r2SCAN meta-GGA predicts that Ti3Co2N3 in #139 has a ρ of 6.28 g/cm3, an energy of cohesion of 6.13 eV/atom and a DOS(E_F) of 0.35 per eV per atom.
r2SCAN+U+rVV10 gives VAsO4F in #19 a ρ of 3.71 g/cm3 and a formation energy with respect to competing phases of 14 meV atom⁻¹.
r2SCAN+rVV10 gives IrBi2Se5 in #164 a ρ of 8.13 g/cm3, a formation energy with respect to competing phases of 189 meV atom⁻¹, an energy of cohesion of 3.52 eV/atom and a DOS(E_F) of 0.45 per eV per atom.
r2SCAN meta-GGA predicts that HfSi6 in #63 has a ρ of 4.30 g/cm3, a formation energy with respect to competing phases of 40 meV atom⁻¹, an energy of cohesion of 5.11 eV/atom and a DOS(E_F) of 0.11 per eV per atom.
r2SCAN+rVV10 gives chalcopyrite ZnGeSb2 a ρ of 5.64 g/cm3, a formation energy with respect to competing phases of 14 meV atom⁻¹ and an energy of cohesion of 2.85 eV/atom.
r2SCAN meta-GGA gives Co2Nb2BaAs4 in #38 (spin-restricted) a ρ of 6.85 g/cm3, an energy of cohesion of 4.56 eV/atom and a DOS(E_F) of 0.597 per eV per atom.
r2SCAN meta-GGA predicts that Sr6Ge in #6 has a ρ of 3.03 g/cm3, an energy of cohesion of 2.34 eV/atom and a DOS(E_F) of 0.91 per eV per atom.
r2SCAN meta-GGA gives OsFeO4 in #18 a ρ of 8.22 g/cm3 and an energy of cohesion of 5.39 eV/atom.
r2SCAN+U gives CoI4O12 in #4 a ρ of 5.09 g/cm3 and a formation energy with respect to competing phases of 102 meV atom⁻¹.
r2SCAN+rVV10 gives BiSbSe4 in I41/acd a ρ of 5.99 g/cm3, a formation energy with respect to competing phases of 179 meV atom⁻¹ and an energy of cohesion of 2.82 eV/atom.
r2SCAN+U gives HfWO4 in Pmc21 a ρ of 8.68 g/cm3 and a formation energy with respect to competing phases of 113 meV atom⁻¹.
r2SCAN meta-GGA predicts that RuCaO4 in #141 has a ρ of 3.86 g/cm3, a formation energy with respect to competing phases of 57 meV atom⁻¹ and an energy of cohesion of 5.05 eV/atom.
r2SCAN meta-GGA gives Pd2IrRe2Cr in #46 a ρ of 15.81 g/cm3, a formation energy with respect to competing phases of 194 meV atom⁻¹, an energy of cohesion of 5.67 eV/atom and a DOS(E_F) of 0.81 per eV per atom.
r2SCAN+rVV10 predicts that AgAuO2H2 in #5 has a ρ of 7.99 g/cm3, a formation energy with respect to competing phases of 126 meV atom⁻¹ and an energy of cohesion of 3.39 eV/atom.
r2SCAN meta-GGA gives Al2Ag3La3 in #63 a ρ of 6.48 g/cm3, a formation energy with respect to competing phases of 45 meV atom⁻¹, an energy of cohesion of 3.80 eV/atom and a DOS(E_F) of 0.87 per eV per atom.
r2SCAN+rVV10 gives ScBe2SmS5 in #62 a ρ of 3.78 g/cm3 and a formation energy with respect to competing phases of 72 meV atom⁻¹.